Simulation summary

compound; method; remark; result
Sr0.5Pb0.5ZrO3/Sr0.5Pb0.5SnO3 heterojunction (substrate: SrZrO3(001)); a dielectric-dependent hybrid + SOC; this method failed a lab check: barrier for electrons; electron barrier from the first layer into the second -1.51 eV
In0.25Al0.75P/GaAs0.9375Sb0.0625 on GaAs(001); HSE06 + SOC; -; "electron barrier from the first layer into the second 0.0277 eV; hole barrier from the first layer into the second -0.943 eV; theoretical first layer's gap 2.05 eV; theoretical second layer's gap 1.13 eV"
ZnS/MgS heterojunction (substrate: ZnS0.5Se0.5(001)); HSE06 + SOC; -; "electron barrier from the first layer into the second 0.328 eV; hole barrier from the first layer into the second 1.04 eV; theoretical first layer's gap 3.18 eV; theoretical second layer's gap 4.55 eV"
ZnSe/SiGe (Ge content 87.5%) heterojunction (substrate: GaAs(110)); HSE06 + SOC; this method failed a lab check: barrier for electrons; electron barrier from the first layer into the second -0.0625 eV